Formula & Symmetry & Theory & Result \\
\hline
Sr$_2$Mg$_6$Zn$_3$ & P$\bar{6}$2m & r²SCAN & ħω_p (intraband, unscreened) 4.77 eV; lowest principal unscreened plasma frequency 4.08 eV; first (lowest) plasmon energy 9.93 eV; plasmonic FOM (−Re ε/Im ε) at 633 nm 2.4; absorptance averaged over the solar spectrum in the opaque limit 21 %; visible light transmission (VLT) through a 10 nm film 45 % \\
C$_8$H$_5$NiS$_5$ & P2$_1$ & r²SCAN+rVV10 & m$_e$* at 16° from [101] 5.9 mₑ; electron effective mass along the b axis 26 mₑ; m$_e$* at 22° from [10$\bar{1}$] 28 mₑ \\
Y$_{17}$Al$_{12}$ & I$\bar{4}$3m & r²SCAN & colour parameter L* 80; redness (a*) 0.00; CIELAB b* 2; C*$_{ab}$ 2 \\
Mo$_2$SbS$_2$ & P2$_1$/m & r²SCAN & Mo 4d orbital occupancy per atom 5.3; E$_F$-referenced center of mass of the occupied Mo 4d partial DOS -3.21 eV; Sb 5s orbital occupancy per atom 1.6; E$_F$-referenced center of mass of the occupied Sb 5s partial DOS -9.66 eV; Sb 5p orbital occupancy per atom 3.3; E$_F$-referenced center of mass of the occupied Sb 5p partial DOS -3.22 eV \\
GdCu2Zn3 & P6/mmm & r²SCAN & absorption cross section per unit volume of a small sphere in water from 400 to 700 nm 27 μm²/μm³; absorption cross section per unit volume of a small sphere in water from 700 to 1350 nm 4.6 μm²/μm³ \\
BaTi$_8$O$_{16}$ & I$\bar{4}$ & r²SCAN+U & electron DOS mass m$_{de}$ 10 mₑ; effective density of states in the conduction band at 300 K 8.4e+20 cm⁻³; energy difference from the first conduction band to the next with the same spin 0.00 eV; hole DOS effective mass 14 mₑ; valence-band effective DOS at 300 K 1.4e+21 cm⁻³; separation of the two highest valence bands in the VBM spin channel 0.02 eV \\
Na3Ac2USe6 & C2/m & r²SCAN+rVV10 & hole eff. mass (b direction) 0.34 mₑ; effective hole mass along a direction tilted 20° from the normal to the a–b plane 42 mₑ \\
La$_2$TiIr$_4$Ga$_3$ & P$\bar{4}$m2 & r²SCAN & reflectance (λ = 450 nm) 51 %; reflectance (λ = 550 nm) 49 %; reflectance (λ = 633 nm) 48 %; reflectance (λ = 650 nm) 49 % \\
ZnBeTe$_2$ & Pna2$_1$ & r²SCAN+rVV10 & average QTAIM atomic volume of Zn 16.5 Å^3; average QTAIM atomic volume of Be 3.0 Å^3; average QTAIM atomic volume of Te 40.4 Å^3 \\
Pt$_2$Ge$_3$ & P2$_1$/m & r²SCAN & elastic constant C$_{11}$ 189 GPa; elastic constant C$_{12}$ 96.4 GPa; elastic constant C$_{13}$ 94.8 GPa; elastic constant C$_{22}$ 123 GPa; elastic constant C$_{23}$ 117 GPa; elastic constant C$_{33}$ 211 GPa \\
TlZnInBr$_4$ & P2$_1$/m & r²SCAN+rVV10 shifted to the HSE06 gap & direct absorption onset at α = 1 μm⁻¹ 3.82 eV; computed absorption threshold measured from the band-gap energy 0.17 eV; direct absorption onset at α = 10 μm⁻¹ 4.13 eV; direct absorption coefficient at 589 nm 0.00 per μm; η$_{max}$ of an ideal 0.5 μm thick solar cell (direct transitions only) 0.3 % \\
La3Mg2Ag3In & Amm2 & r²SCAN & width of the hyperbolic region 0.00 eV; mean imaginary part of the interband dielectric function from 800 to 2500 nm 38 \\
Mg$_2$Al & Cmcm & r²SCAN & ε″ (interband, 3 eV) 4.6; ε″ (interband, 5 eV) 0.88 \\
KNa$_2$HfF$_8$ & P2/m & r²SCAN & hull distance 50 meV/atom; E$_{coh}$ 4.59 eV atom⁻¹; mass per unit volume 3.73 g/cm3; ΔH$_f$ (incl. SOC) -3.222 eV atom⁻¹ \\
YRh4In3 & P4/mmm & r²SCAN & average QTAIM atomic volume of Y 13.2 Å^3; average QTAIM atomic volume of Rh 19.2 Å^3; average QTAIM atomic volume of In 15.8 Å^3 \\
TlZnInCl6 & P312 & r²SCAN+rVV10 & Tl 6s orbital occupancy per atom 2.0; centre of gravity of the occupied Tl 6s states with respect to the top of the valence band -2.77 eV; Tl 6p orbital occupancy per atom 0.7; Zn 3d orbital occupancy per atom 10; centre of gravity of the occupied Zn 3d states with respect to the top of the valence band -5.46 eV; In 5s orbital occupancy per atom 0.8 \\